Simulation summary

1. Si(111), with one Br on each top Si atom, etch step (*Si)3SiBr + NH3(g) → (*Si)3Si(NH2) + HBr(g) (NH3 replacing Br), 1.15 nm² cell: HSE06-D3(BJ)//r2SCAN+rVV10 with a CCSD(T) cluster correction (remark: r2SCAN+rVV10 missed its lab check on barriers) activation barrier (from the adsorbed state) 1.55 eV, transition-state energy (relative to the separated reactants) 1.41 eV, reverse barrier (from the adsorbed products) 1.23 eV, overall barrier (largest rise from any state to a later one, desorption included) 1.55 eV